Calculated properties

1. BiPdSbO6 in P312: DFT-r2SCAN c_V(298 K) 0.319 J g⁻¹ K⁻¹